PBEsol predicts that InGa3PBi3 (space group Amm2) has an elastic Debye temperature of 155.9 K.

PBEsol gives Au₂AgIn (space group I4̄m2, tetragonal) an elastic Debye temperature of 175.4 K.

optB88-vdW predicts that BaSrBiI (space group R3m, rhombohedral) has an elastic Debye temperature of 147.6 K.

PBEsol gives Mg2Hg2ZnS5 (space group R3m) an elastic Debye temperature of 227.8 K.

r2SCAN gives Ga₃BN₂P₂ (space group P4̄m2, tetragonal) an elastic Debye temperature of 630.7 K.

AM05 gives Cs2SN2 (space group R-3m) an elastic Debye temperature of 172.7 K.

PBEsol gives LiMgInO₃ (space group Imm2, orthorhombic) an elastic Debye temperature of 603.0 K.

LDA gives SbTe₅ (space group P2/m, monoclinic) an elastic Debye temperature of 146.9 K.

PBEsol predicts that YInSSe (space group R3m, rhombohedral) has an elastic Debye temperature of 219.9 K.

PBEsol predicts that Mg₆SSe₅ (space group C2/m, monoclinic) has an elastic Debye temperature of 411.2 K.

HISS predicts that RbIn₂BiI₆ (space group R3, rhombohedral) has an elastic Debye temperature of 58.59 K.

r2SCAN gives Ta₅Pt (space group Cmmm, orthorhombic) an elastic Debye temperature of 263.9 K.

GFN1-xTB (tight binding) predicts that Al₃BP₂As₂ (space group Pmm2, orthorhombic) has an elastic Debye temperature of 394.3 K.

PBEsol gives ordered Cs₀.₅Na₀.₅ZnP (space group P3̄m1, trigonal) an elastic Debye temperature of 301.7 K.

PET-OMAD-S (machine-learned potential) gives CaAuAs (space group P6̄2m, hexagonal) an elastic Debye temperature of 241.0 K.

PBEsol gives Sr₂HgAs₂ (space group Cmc2₁, orthorhombic) an elastic Debye temperature of 218.0 K.